First-principles data

r2SCAN meta-GGA gives tetragonal YCrRh₄Ga₂ (space group #123) an E_form of -0.67 eV per atom.